We ran B3LYP-D4/C-PCM on the first transition state in the aqueous cleavage of the Ge-N bond of Ge(OH)3-NHGeH3 (a cluster model of germanium oxynitride) by F⁻ (3 further explicit waters, etchant at 1 mol/L, associative path; at this point: Ge-F forms) and found that its Ge-N distance (bond to the leaving group) is 1.832 Å, its magnitude of the imaginary frequency is 66 cm-1, its Ge-F distance (forming bond) is 2.587 Å and its angle between the forming bond and the bond to the leaving group is 79 degrees. When the second intermediate in the aqueous cleavage of the Ge-N bond of Ge(OH)3-NHGeH3 (a cluster model of germanium oxynitride) by HF2⁻ (3 further explicit waters, etchant at 1 mol/L, associative path; at this point: adduct) is calculated with B3LYP-D4/C-PCM, the Ge-N distance (bond to the leaving group) is 2.066 Å. We ran B3LYP-D4/C-PCM on the first intermediate in the aqueous cleavage of the Ge-N bond of Ge(OH)3-NHGeH3 (a cluster model of germanium oxynitride) by acid hydrolysis with H3O⁺ (3 further explicit waters, etchant at 1 mol/L, associative path; at this point: adduct) and found that its Ge-N distance (bond to the leaving group) is 1.999 Å. When the fourth transition state in the aqueous cleavage of the Ge-N bond of Ge(OH)3-NH2 (a cluster model of the oxidised surface of a nitride of Ge) by F⁻ (3 further explicit waters, etchant at 1 mol/L, associative path; at this point: Ge-N breaks) is calculated with B3LYP-D4/C-PCM, the Ge-N distance (bond to the leaving group) is 2.864 Å and the magnitude of the imaginary frequency is 121 cm-1.